PBEsol gives TaMoVCrC$_2$ in P4mm (+2% [110] uniaxial strain) a lowest optical phonon at the zone centre (negative if imaginary) of 140.0 cm⁻¹.
r2SCAN+rVV10 predicts that LaIr$_3$Pt$_2$ in P6/mmm has a formation energy of -0.55 eV/atom.
LDA (VWN) predicts that Ag$_3$PSe$_4$ in Pmn2$_1$ has a calculated smallest direct gap of 0.407 eV.
PBEsol gives ScCuOSe in P4/nmm a calculated band gap of 1.27 eV.